DFT results

[r2SCAN+rVV10] α-quartz SiO2(0001) surface with 9.7 F atoms/nm², etch step (*O)2SiF2 + CH3F(g) → (*O)SiF3 + *OCH3 (CH3F breaking the Si-O back bond), 1.44 nm² surface cell: length of the new Si-F bond in the product = 1.57 Å, length of the new O-C bond in the product = 1.45 Å
[DFT-r2SCAN] YCuAl (P-62m, #189), crystal structure from r2SCAN: ballistic conductance per area (across the (0001) plane) = 0.530 ×10¹⁵ S/m², ballistic conductance per area (across the (10-10) plane) = 0.452 ×10¹⁵ S/m², ballistic conductance per area (across the (11-20) plane) = 0.453 ×10¹⁵ S/m², ballistic conductance per area (across the (10-11) plane) = 0.566 ×10¹⁵ S/m²
[DFT (LDA)] polar orthorhombic ZrO2 (S.G. 29, Pca21), 3.12% O site vacancies, uncompensated, (001) thin film biaxially strained by +2%, Zr32O62 simulation cell, single-domain state, x_1 along the long axis, x_3 along P measured from fluorite (remark: not checked against measurements): piezoelectric constant e33 = -2.73 C/m², piezoelectric constant e31 = -1.90 C/m², piezoelectric constant e32 = -1.84 C/m², piezoelectric constant e15 = -0.39 C/m², piezoelectric constant e24 = 0.60 C/m²
[r2SCAN ΔSCF on r2SCAN+rVV10 geometries] Al2O3(0001) (α phase, clean surface), surface Al atom (bonded to 5 O; 1.5 Å below the adsorbate-free surface's top heavy atom) beside reacted SiMe2(NMe2)2 (split into C4H12NSi (on Al and O) and C2H6N (on Al)), surface concentration Γ = 0.73 nm⁻² (remark: its lab check passed, but had no case like this; other products may be lower): core-level Al 2p3/2 binding-energy shift (relative to the substrate's own line) = 0.19 eV, initial-state part of the Al 2p3/2 shift (relative to the substrate's own line) = 0.08 eV, final-state (screening) part of the Al 2p3/2 shift (relative to the substrate's own line) = 0.11 eV
[scalar-relativistic r2SCAN] an isolated pair of neutral Li and Rh atoms, lowest electronic state found: energy of the next electron configuration found above the lowest (1.2 Å apart) = 0.99 eV, energy of the next electron configuration found above the lowest (1.3 Å apart) = 0.49 eV, energy of the next electron configuration found above the lowest (1.4 Å apart) = 0.05 eV, energy of the next electron configuration found above the lowest (1.5 Å apart) = 0.35 eV, energy of the next electron configuration found above the lowest (1.6 Å apart) = 0.47 eV, energy of the next electron configuration found above the lowest (1.8 Å apart) = 0.62 eV
[DFT-r2SCAN] amorphous InGaZnO4, 13 O atoms (those within 4 Å of the defect) at an O vacancy (charge +2; the missing O was bonded to 3 In; nearest metals In at 2.1 Å, In at 2.2 Å, In at 2.2 Å, Zn at 3.0 Å and In at 3.2 Å) (remark: not checked against measurements; a learned potential made the glass; without the cell's charged background, about 0.2 eV higher per unit of positive charge): mean initial-state O 1s binding-energy shift (relative to the same atoms without the defect) = 0.06 eV
[r2SCAN-D4//ωB97X-D3(BJ)] gas-phase dissociative electron attachment e⁻ + Ru(C6H6)(chd) → Ru(C6H6)⁻ + chd, chd: 1,3-cyclohexadiene (remark: not checked against measurements): thermochemical threshold energy at 0 K = 3.03 eV
[rev-vdW-DF2] the reaction Ta((CH3)3CN)(N(CH3)2)2(NH)* → Ta((CH3)3CN)(N(CH3)2)2* + NH* on N-terminated ε-TaN(10-11) (remark: this method missed its lab check): activation barrier from the adsorbed reactant = 0.63 eV
[r2SCAN+rVV10] bare, unpassivated (110) NiAl, O atom (in OH; bonded to H, and to Al and Ni of the surface; donating an H bond to O) of reacted acetic acid (split into C2H3O (on Al and Ni) and OH (on Al and Ni)), surface concentration Γ = 1.08 nm⁻² (remark: other products may be lower): bond length O-H = 0.96 Å, bond length O-Al (to the surface) = 1.80 Å, bond length O-Ni (to the surface) = 2.07 Å, hydrogen-bond length from H to its acceptor (donated to O) = 2.14 Å, height above the adsorbate-free surface's top heavy atom = 1.4 Å
[ωB97X-D3(BJ)] gaseous RuO2(OH), name: hydroxodioxoruthenium: zero-point energy = 0.525 eV, lowest harmonic wavenumber = 189 cm-1, highest harmonic wavenumber = 3872 cm-1
[CCSD(T)//ωB97X-D3(BJ)] gaseous SnMe2(OH), name: hydroxodimethyltin (remark: not checked against measurements): vertical ionization energy = 7.55 eV, adiabatic ionization energy = 6.64 eV, vertical electron affinity = 1.28 eV, adiabatic electron affinity = 1.93 eV, anion vertical detachment energy = 2.49 eV
[DFT-r2SCAN] rhombohedral YOF (R-3m), Zr on Y's site (remark: this charge state isn't settled): distance from the Zr atom to its nearest neighbour, O (charge -1) = 2.09 Å, displacement of the Zr atom from the lattice site (charge -1) = 0.31 Å, distance from the Zr atom to its nearest neighbour, O (charge -3) = 2.09 Å, displacement of the Zr atom from the lattice site (charge -3) = 0.32 Å
[r2SCAN + harmonic transition-state theory] regular O site near the interface between amorphous InGaZn4O7 and amorphous Al2O3 on top of it, 1.9 Å into the amorphous Al2O3 from interface 1, total charge +1, reaction: O-H → H on another O, sought towards the channel's middle (remark: one path at one site in one model; only H's modes are counted; no tunnelling; not checked against measurements): kinetic isotope effect on the forward rate, hydrogen over deuterium (at 125 °C) = 3.1, kinetic isotope effect on the forward rate, hydrogen over deuterium (at 400 °C) = 2.2
[DFT-HSE06] HfO2 on InGaZnO4 (both amorphous), In atom (bonded to 5 O at 2.07 to 2.21 Å; 2.6 Å from the defect's centre; 4.5 Å into the amorphous InGaZnO4 from the interface) at an O vacancy (charge +2; 5.2 Å into the amorphous InGaZnO4 from the interface) in a stack (remark: one small model of the interface; includes a wider rearrangement of the stack; atoms move off their sites): intrinsic-atomic-orbital (IAO) charge of In (ground state) = 1.19 e
[r2SCAN-D4//ωB97X-D3(BJ)] reactant complex of the gas-phase reaction Hf(CH3O)3Cp + Si(NH2)4 → Hf(CH3O)3(NH2) + Si(NH2)3(cyclo[CHCHCHCHCH]), singlet; second reactant: a molecular model of an amino group; surface modeled: silicon nitride (remark: not checked against measurements): enthalpy at 298 K relative to the separated reactants = -49.7 kJ/mol
[a collision-limit estimate on CCSD(T)//PBE0-D3(BJ)] gas-phase reaction MoCpEt(CO)3 → MoEt(CO)3 + Cp (remark: not checked against measurements): log10 of an upper bound on the high-pressure rate constant in s⁻¹ (200 °C) = -23.6, log10 of an upper bound on the high-pressure rate constant in s⁻¹ (300 °C) = -15.8, log10 of an upper bound on the high-pressure rate constant in s⁻¹ (400 °C) = -10.4
[PBE0-D3(BJ)//ωB97X-D3(BJ)] gas-phase dissociative ionization e⁻ + MoCl4(NCMe)2 → MoCl3(NCMe)2⁺ + Cl + 2 e⁻, NCMe: acetonitrile (remark: not checked against measurements): thermochemical threshold energy at 0 K = 8.86 eV
[DFT-HSE06] beta-trisilicon tetranitride, interstitial hydrogen, minimum-energy geometry along the jump path (remark: not checked against measurements): relaxation volume (charge +1, Fermi level at the valence band top) = 2.0 Å³, relaxation volume (charge +1, Fermi level at the conduction band bottom) = 4.3 Å³
[r2SCAN+rVV10] MgO in the rock-salt structure, pseudomorphic (111) layer on NbN, R-3m symmetry (remark: not checked against measurements): strain energy relative to the stress-free cell = 118.4 meV per formula unit, mean in-plane stress (positive if tensile) = 18.1 GPa, imposed biaxial strain (positive if tensile) = 5.20 %
[r2SCAN+rVV10] clean (110) surface of tungsten, reaction MoO2Cl2 → MoO2Cl* + Cl* at a full inhibitor layer of (dimethylamino)trimethylsilane (bound by SiMe3(NMe2) → SiC5H14N* + ½ H2; 2.0 per nm²), 1.48 nm² supercell: Bader charge of the reacting Mo atom at the transition state = 1.04 e, Bader charge of the reacting Cl atom at the transition state = -0.65 e
[scalar-relativistic ωB97M-V] isolated neutral Ni–Te atom pair, zero of energy at infinitely separated atoms, lowest electronic state obtained (remark: not checked against measurements): interaction energy (0.3 Å apart) = 8983.1 eV, interaction energy (0.35 Å apart) = 6040.6 eV, interaction energy (0.4 Å apart) = 4233.1 eV, interaction energy (0.45 Å apart) = 3028.4 eV, interaction energy (0.5 Å apart) = 2157.4 eV, interaction energy (0.6 Å apart) = 1156.1 eV
[CCSD(T)//ωB97X-D3(BJ)] gas-phase dissociative electron attachment e⁻ + SiMe3(NC4H8) → SiMe3 + NC4H8⁻, ligand: pyrrolidino (remark: not checked against measurements): thermochemical threshold energy at 0 K = 3.50 eV
[RPBE] ditungsten nitride (I4_1/amd, #141) (remark: not checked against measurements; the lattice has imaginary phonons at 295 K in one or more functionals): Fermi surface area summed over both spins = 35.9 Å⁻², mean Fermi velocity = 5.15 ×10⁵ m/s, density of states at the Fermi level = 0.578 states/(eV atom)
[r2SCAN+rVV10] clean m-ZrO2(-111), reaction Zr* + CH3OH(g) → Zr(OCH3)* + H* (on O) at a top Zr atom (originally bonded to 6 O), 1.33 nm² surface cell (remark: not checked against measurements): reaction energy of the ligand's uptake = -1.76 eV